Calculations on Br5InNa2Pb in Cmc21 with r²SCAN+rVV10 yield a zz component of the Pb electric-field-gradient tensor in its principal axis system of -6.02 ×10²¹ V/m², a lead electric field gradient (EFG) asymmetry parameter of 0.33, a zz component of the In electric-field-gradient tensor in its principal axis system of 4.49 ×10²¹ V/m², an indium electric field gradient (EFG) asymmetry parameter of 0.73, an abs(C_Q) for In of 83.7 MHz and a highest ν_NQR(In) of 13.3 MHz.
Calculations on calciborite (CaB2O4) in Pccn with r²SCAN yield a zz component of the Ca electric-field-gradient tensor in its principal axis system of -2.04 ×10²¹ V/m², a calcium electric field gradient (EFG) asymmetry parameter of 0.23, an abs(C_Q) for Ca of 2.01 MHz and a highest ν_NQR(Ca) of 0.429 MHz.